Calculated properties

At the BEEF-vdW on rev-vdW-DF2 geometries level, an ordered monolayer of the thiol C7H8S (R-SH → RS* + ½ H2, R = benzyl) on unmodified iridium (111) (2-molecule cell, 5.24 molecules/nm²) (remark: not checked against measurements) shows a work function of the uncoated surface of 5.71 eV.